{"compound": "RbCuHgF6", "space_group": "Imma", "method": "DFT (r2SCAN)", "enthalpy of formation [eV/atom]": -2.02}
{"compound": "CaCu3O4", "space_group": "Pm-3n", "method": "r2SCAN shifted to the HSE06 gap", "direct contribution to the absorption coefficient at 589 nm [per μm]": 0.00, "theoretical maximum power conversion efficiency of a 0.5 μm thick solar cell from direct absorption [%]": 6.1}